α-cristobalite SiO2(101) with 4.9 single silanols per nm², reaction O-Y(C5H5)2* + O3 → O-Y(C5H5)(C5H5O3)* (oxidant's insertion; following O-H* + YCp3 → O-Y(C5H5)2* + CpH; the grafted Y is bonded to one O and one OH of the surface), 1.63 nm² cell by HSE06-D3(BJ)//r2SCAN+rVV10 (remark: not checked against measurements) -> reaction energy relative to the separated reactants -1.17 eV
a-GeSe, reaction Ge-Ge + HF → Ge-F + H-Ge of one molecule with one Ge-Ge bond, at one representative 2.55 Å bond, attacked Ge coordinated to 2 Se and 2 Ge, leaving Ge coordinated to 3 Se and 1 Ge at 105°, 115° and 132° to that bond by r2SCAN on r2SCAN+rVV10 geometries (remark: the same calculation in r2SCAN+rVV10 missed its lab check on reaction energies; a learned potential made the glass) -> energy of reaction from the separated gas molecule and glass, negative when energetically favored 0.19 eV
a-Al2SiO5, reaction Al-O + HBr → Al-Br + H-O of one molecule with one Al-O bond, single typical site: bond length 1.75 Å, Al under attack with 4 O neighbors, departing O with 3 Al neighbors and angles to the bond of 93° and 146° by r2SCAN on r2SCAN+rVV10 geometries (remark: the same calculation in r2SCAN+rVV10 missed its lab check on reaction energies; a learned potential made the glass; other bonds change too; the search is unsure in glasses with a metal; the molecule splits at another bond first) -> energy of reaction from the separated gas molecule and glass, negative when energetically favored 1.49 eV
the reaction CH3C(CH2)CH2* → tmm* + H* on Al-terminated Ni2Al3(10-11), tmm: trimethylenemethane by r2SCAN+rVV10//rev-vdW-DF2 (remark: not checked against measurements) -> energy of reaction with all species adsorbed separately -0.67 eV
otherwise clean Si(001)-2×1, with its top layer of Ge, reaction CH2* → CH* + H* (decomposition of an adsorbed fragment; the group's H moves to a surface Ge atom that is three or more bonds from its site) bridging neighbouring atoms of two dimers in one row (Ge and Ge), 2.36 nm² cell by HSE06-D3(BJ)//r2SCAN+rVV10 (remark: not checked against measurements; a state with two lone dangling bonds may have a lower, spin-polarized form; the surface rearranged as it relaxed) -> ΔE_rxn 1.64 eV
H/AlN(0001), with the reaction site excluded from the H coverage, reaction OH* + H* → O* + H2(g) (elimination from an adsorbed fragment; the group's H leaves with the other site's H, and its O atom bonds to that site) at two neighbouring top atoms (Al-OH and Al-H), 3/4 ML H, 1.00 nm² supercell by r2SCAN+rVV10 (remark: not checked against measurements; the initial surface has a lower form; the surface rearranged as it relaxed) -> ΔE_rxn (separated products) 0.12 eV, E_rxn, adsorbed final state, no desorption -0.05 eV
Al(CH3)3* → Al(CH3)2* + CH3* on PF3-precovered (3.2 nm⁻²) Al/Ni-terminated NiAl(110), cell cross-section 0.94 nm^2 by r2SCAN+rVV10//rev-vdW-DF2 (remark: this method puts whole depositions too far uphill; it may split as it lands) -> energy of reaction with all species adsorbed separately -0.49 eV
reaction Al(N(CH3)2)2(MeCp)* → Al(N(CH3)2)2* + (MeCp)* on Al-terminated D023-ZrAl3(110) by RPBE//rev-vdW-DF2 (remark: this method puts whole depositions too far uphill) -> energy of reaction with all species adsorbed separately -0.70 eV
the reaction C2H5* → CH3* + CH2* on Rh(100) by RPBE//rev-vdW-DF2 (remark: not checked against measurements) -> energy of reaction with all species adsorbed separately 0.20 eV
a-Zn2SiO4, reaction Zn-O + HCl → Zn-Cl + H-O of one molecule with one Zn-O bond, avg. over 3 typical bond sites by r2SCAN+rVV10 (remark: this method missed its lab check on reaction energies; a learned potential made the glass; the search is unsure in glasses with a metal; many such bonds gave no path; at some sites the attacked bond doesn't fully break; at some sites it includes a lasting rearrangement of the glass) -> energy of reaction from the separated gas molecule and glass, negative when energetically favored 0.31 eV
the reaction C6H6* → cyclo[CCHCHCHCHCH]* + H* on Si-terminated Mo5Si3(110) by rev-vdW-DF2 (remark: not checked against measurements) -> energy of reaction with all species adsorbed separately -0.29 eV
α-AlF3 (01-12) surface with one additional AlF3 unit on it, ligand transfer F* + Al(NMe2)3 → NMe2* + AlF(NMe2)2, which hands NMe2 to the added Al atom (originally bonded to 5 F), 1.92 nm^2 surface supercell by HSE06-D3(BJ)//r2SCAN+rVV10 (remark: not checked against measurements; the product has a lower form) -> net reaction energy including product desorption, relative to the separated reactants -0.06 eV
reaction Ti(CH3)Cl3* + AlCl2* → Ti(CH3)Cl2* + AlCl3* on the Al-terminated Al3Ti(110) surface by RPBE//rev-vdW-DF2 (remark: this method puts whole depositions too far uphill) -> energy of reaction with all species adsorbed separately 0.09 eV
the reaction Zr(CH2)(CH3)Cp2* → Zr(CH3)Cp2* + CH2* on Si-terminated ZrSi2(021) (axes c < a < b) by optB88-vdW//rev-vdW-DF2 (remark: this method puts whole depositions too far uphill) -> energy of reaction with all species adsorbed separately 0.12 eV
amorphous SiOCN with 11% H (modelled as Si40O40N18C10H14), reaction Si-O + HCl → Si-Cl + H-O of one molecule with one Si-O bond, at one 1.66 Å bond picked as typical, with the attacked Si bonded to 2 O, 1 N and 1 C, and the leaving O to 2 Si at an angle of 120° to the bond by rev-vdW-DF2 on r2SCAN+rVV10 geometries (remark: the same calculation in r2SCAN+rVV10 missed its lab check on reaction energies; the glass is a bond-switching model) -> energy of reaction from the separated gas molecule and glass, negative when energetically favored 1.93 eV
otherwise adsorbate-free GaSb(110) surface, reaction In(CH3)2* → InCH3* + CH3* (decomposition of an adsorbed fragment; the group's CH3 moves to a surface Ga atom that is three or more bonds from its site, and its In atom bonds to a surface Ga atom that is bonded to its site) at two bonded surface atoms (Ga-CH3 and Sb-In(CH3)2), periodic surface cell, 1.58 nm² by RPBE//r2SCAN+rVV10 (remark: not checked against measurements; the surface rearranged as it relaxed) -> energy of reaction -0.03 eV, E_rxn to the product, at the best site located -0.18 eV
the reaction CH3C(CH3)N* → CH3C(CH2)N* + H* on Ni/Si-terminated NiSi(010) (axes b < a < c) by RPBE//rev-vdW-DF2 (remark: not checked against measurements) -> energy of reaction with all species adsorbed separately 0.20 eV
a-Hf2Si2O5N2, reaction Si-N + H2 → Si-H + H-N of one molecule with one Si-N bond, minimum over the sampled bonds of this type by rev-vdW-DF2 on r2SCAN+rVV10 geometries (remark: the same calculation in r2SCAN+rVV10 missed its lab check on reaction energies; a learned potential made the glass; the search is unsure in glasses with a metal) -> energy of reaction from the separated gas molecule and glass, negative when energetically favored -1.08 eV
the reaction SiCl2I* → SiCl2* + I* on Si-terminated HfSi(210) (axes b < c < a) by RPBE//rev-vdW-DF2 (remark: not checked against measurements) -> energy of reaction with all species adsorbed separately -0.14 eV
clean GaN(10-10), etch step *GaBr + HBr(g) → *GaBr-Br + H (on 1 N), where Br is shared with Ga (HBr splitting its H-Br bond; once the site has reacted with 1 HBr), supercell cross-section 0.99 nm² by RPBE//r2SCAN+rVV10 (remark: not checked against measurements; other bonds change too; the product isn't quite the equation's) -> reaction energy from separated reactants to product -2.05 eV
reaction Ti(CH2)(CH3)Cp2* → Ti(CH3)Cp2* + CH2* on Si-terminated TiSi(210) (axes b < c < a) by optB88-vdW//rev-vdW-DF2 (remark: this method puts whole depositions too far uphill) -> energy of reaction with all species adsorbed separately -0.09 eV
Si-rich hydrogenated amorphous silicon nitride (a-SiN:H, 13 at.% H, Si52N56H16 supercell), reaction Si-H + HCl → Si-Cl + H2 of one molecule with one Si-H bond, minimum over the sampled bonds of this type by r2SCAN+rVV10 (remark: this method missed its lab check on reaction energies; the glass is a bond-switching model) -> reaction energy ΔE (from the isolated molecule and bare glass, byproduct released as gas, negative if favorable) -1.29 eV
hydrogenated amorphous silicon carbonitride (SiCN:H) with 21% H (modelled as Si46N32C26H28), reaction Si-C + HCl → Si-Cl + H-C of one molecule with one Si-C bond, at one 1.96 Å bond picked for a low transition state and as typical, with the attacked Si bonded to 2 N and 2 C, and the leaving C to 1 H and 3 Si at angles of 106°, 114° and 120° to the bond by r2SCAN on r2SCAN+rVV10 geometries (remark: the same calculation in r2SCAN+rVV10 missed its lab check on reaction energies; the glass is a bond-switching model; this glass's gap and easiest reactions may be those of defects) -> energy of reaction from the separated gas molecule and glass, negative when energetically favored -1.02 eV
Al(CH3)3F(a) + MoF5(a) → Al(CH3)2F(a) + Mo(CH3)F5(a) on a Mo(111) surface by rev-vdW-DF2 (remark: this method puts whole depositions too far uphill) -> energy of reaction with all species adsorbed separately -0.69 eV
reaction CH3O* + NH3* → CH3OH* + NH2* on the Hf/N-terminated HfN(100) surface by optB88-vdW//rev-vdW-DF2 (remark: not checked against measurements) -> energy of reaction with all species adsorbed separately 0.97 eV
reaction Ir(cod)(Cp)* + O* → Ir(cod)* + cyclo[CH(O)CHCHCHCH]* on Ir(100), cod: 1,5-cyclooctadiene by rev-vdW-DF2 (remark: this method puts whole depositions too far uphill) -> energy of reaction with all species adsorbed separately -3.19 eV
a-LaAlO3, reaction Al-O + H2S → Al-SH + H-O of one molecule with one Al-O bond, at one 1.8 Å bond picked for a low transition state and for a low product, with the attacked Al bonded to 4 O, and the leaving O to 1 Al and 2 La at angles of 105° and 107° to the bond by rev-vdW-DF2 on r2SCAN+rVV10 geometries (remark: the same calculation in r2SCAN+rVV10 missed its lab check on reaction energies; a learned potential made the glass; other bonds change too; the search is unsure in glasses with a metal; the molecule falls apart with no barrier; the attacked bond doesn't fully break; includes a lasting rearrangement of the glass) -> energy of reaction from the separated gas molecule and glass, negative when energetically favored 0.21 eV
bare Cu2O(111), reaction ZnEt2 → ZnEt* + Et* (dissociative adsorption), 1.24 nm² cell by r2SCAN+rVV10 (remark: not checked against measurements; the reference surface relaxed to a lower form) -> reaction energy relative to the separated reactants -1.56 eV, E_product − E_separated reactants at the lowest-energy site found -1.84 eV
Ge(111) with one H on each top Ge atom, etch step (*Ge)GeI3 → *GeI + GeI2(g) (GeI2 leaving; once the site has reacted with 2 HI), 1.25 nm^2 surface supercell by r2SCAN+rVV10 (remark: this method missed its lab check on desorption) -> reaction energy including product desorption 0.84 eV, energy to desorb the gaseous product 0.58 eV
adsorbate-free InAs(001)-β2(2×4), reaction Sb(CH3)3(g) → Sb(CH3)2* + CH3* (dissociative adsorption) at the two atoms of one dimer (bare As and bare As), top dimer, 2.96 nm² surface cell by r2SCAN+rVV10 (remark: not checked against measurements) -> E(product, best site found) − E(separated reactants) -0.36 eV
otherwise hydrogen-terminated Ge(001) 2x1 surface, reaction I* + H* → HI(g) (recombinative desorption) at facing atoms of two dimer rows (Ge-I and Sn-H), periodic surface cell, 2.56 nm² by RPBE//r2SCAN+rVV10 (remark: not checked against measurements) -> E_rxn, adsorbed final state, no desorption 1.87 eV
the reaction Ti(C6H6)2* → Ti(cyclo[CCHCHCHCHCH])(C6H6)* + H* on N/Ti-terminated TiN(100) by r2SCAN+rVV10//rev-vdW-DF2 (remark: this method puts whole depositions too far uphill) -> energy of reaction with all species adsorbed separately -0.14 eV